DFT results

crystal	symmetry	functional	modulus of rigidity (G) [GPa]	elastic modulus [GPa]
scandium magnesium tungsten silicide ScMg3W6Si8	P1	r2SCAN	85	219
strontium calcium gold arsenide SrCaAu2As2	Pnnm	r2SCAN+rVV10	36	92
V4(BO4)(PO4)	F-43m	r2SCAN+U	126	315
Mn3V2O8	Cmce	r2SCAN+U	50	132
Heusler Co2FeGa	-	r2SCAN	105	269
Ca10Al6Si13N30	P1	r2SCAN	97	244
nickel manganese oxide NiMn2O6	P-31m	r2SCAN+U+rVV10	50	123
cadmium niobium oxide Cd4Nb2O9	P-3c1	r2SCAN	43	117